Calculated properties

We ran PBEsol on Th2N2BrCl [P4mm, No. 99] (1 + 1 superlattice) and found that its K0 is 76 GPa.
When Cd3STeSe [Pmm2, No. 25] (1 + 1 superlattice) is calculated with Stillinger-Weber (force field), the K0 is 51 GPa.
We ran PET-OMat-S (machine-learned potential) on Mn2Fe2CoNi [P4mm, No. 99] (1 + 1 superlattice) and found that its K0 is 101 GPa.
When NbMo3 [P4/mmm, No. 123] is calculated with optB88-vdW, the K0 is 237 GPa.
We ran SevenNet-0 (machine-learned potential) on MgZnCd2O4 [P-4m2] (1 + 1 superlattice) and found that its K0 is 108 GPa.
When CuAu-ordered InGaSb2 (1 + 1 superlattice) is calculated with optB86b-vdW, the K0 is 43 GPa.
We ran PET-OMat-S (machine-learned potential) on Mn2AsP [P21/c, No. 14] (2 + 2 superlattice) and found that its K0 is 156 GPa.
When NiIr [Pmmm, No. 47] (3 + 3 superlattice) is calculated with PET-OMat-S (machine-learned potential), the K0 is 259 GPa.
We ran PET-OMat-S (machine-learned potential) on Zr3CN [R-3, No. 148] and found that its K0 is 177 GPa.
We ran SevenNet-l3i5 (machine-learned potential) on GaBNAs [P3m1] and found that its K0 is 88 GPa.
When Ga2AlInN2As2 [P3m1, No. 156] (1 + 1 superlattice) is calculated with PET-OMat-S (machine-learned potential), the K0 is 76 GPa.
We ran PET-OMAD-S (machine-learned potential) on ZrTi2VSi4 [Pmmm, No. 47] and found that its K0 is 136 GPa.
When ZrVRe [Imma, No. 74] is calculated with PET-OMAD-S (machine-learned potential), the K0 is 180 GPa.
When Ni4Co [I4/m, No. 87] is calculated with MEAM (force field), the K0 is 194 GPa.
When SnGeSi4 [I-4m2, No. 119] (1 + 1 superlattice) is calculated with GFN1-xTB (tight binding), the K0 is 78 GPa.
When Zn4P2IBr [P3m1, No. 156] (1 + 1 superlattice) is calculated with PET-OMat-S+D3(BJ) (machine-learned potential), the K0 is 34 GPa.
When H2CaCdO2Cl2 [P3m1, No. 156] (1 + 1 superlattice) is calculated with SevenNet-0 (machine-learned potential), the K0 is 26 GPa.
We ran Stillinger-Weber (force field) on ZnCdHg2S4 [P3m1] (1 + 1 superlattice) and found that its K0 is 76 GPa.
We ran PET-OMat-S (machine-learned potential) on Mo2Ni2Cu2AlIr [Pmmm, No. 47] (1 + 1 superlattice) and found that its K0 is 200 GPa.
When SiGeC6 [P-4m2, No. 115] (1 + 1 superlattice) is calculated with PBEsol+D3, the K0 is 284 GPa.
We ran PET-MAD-S 1.6 (machine-learned potential) on PbSi2Ge3 [Imm2, No. 44] and found that its K0 is 63 GPa.
We ran PBE+D3(BJ) on CdI2-type HfSe2 and found that its K0 is 38 GPa.
We ran SevenNet-0 (machine-learned potential) on Au2AlPbO4 [P-3m1, No. 164] (1 + 1 superlattice) and found that its K0 is 138 GPa.
When In6As4SbP [P3m1, No. 156] (1 + 1 superlattice) is calculated with PET-OMAD-S (machine-learned potential), the K0 is 52 GPa.
When In4AlGaN6 [Pc, No. 7] (2 + 2 superlattice) is calculated with PET-OMAD-S+D3(BJ) (machine-learned potential), the K0 is 152 GPa.
When La2Br3Cl3 [P-3] (2 + 2 superlattice) is calculated with MACE-MPA-0 (machine-learned potential), the K0 is 28 GPa.
We ran PBE on AlGaP2 [P-4m2, No. 115] (3 + 3 superlattice) and found that its K0 is 80 GPa.
We ran MACE-MPA-0 (machine-learned potential) on TaInSeS [Pmm2, No. 25] (1 + 1 superlattice) and found that its K0 is 47 GPa.
We ran SevenNet-l3i5+D3(BJ) (machine-learned potential) on AgYF4 [R-3m, No. 166] and found that its K0 is 71 GPa.
When CdHgZn2Te4 [P3m1] (1 + 1 superlattice) is calculated with MACE-MPA-0 (machine-learned potential), the K0 is 39 GPa.
When CuIr [P4/mmm, No. 123] (1 + 1 superlattice) is calculated with PBE, the K0 is 228 GPa.
When Fe2CoNiB4 [Pmc21, No. 26] (2 + 2 superlattice) is calculated with PET-OMat-S (machine-learned potential), the K0 is 270 GPa.